When C replacing O near the amorphous SiO2/amorphous InGaZnO4 interface (structural model 2) (depth in a-SiO2 = 1.7 Å, relative to interface 1) is calculated with TASK (remark: one site in one model; the same calculation in HSE06 missed its lab check), the (+2/+1) charge transition level above the a-InGaZnO4 VBM is 1.00 eV and the (+1/0) charge transition level above the a-InGaZnO4 VBM is 2.19 eV.
When an O vacancy near the interface of amorphous Al2O3 on amorphous InGaZnO4 (1.6 Å into the amorphous InGaZnO4 from interface 2) is calculated with HISS (remark: one site in one model; a metastable level in HSE06; the glass itself may hold the carrier; includes a wider rearrangement of the stack; the same calculation in HSE06 missed its lab check), the (+1/0) charge transition level above the a-InGaZnO4 VBM is 2.81 eV.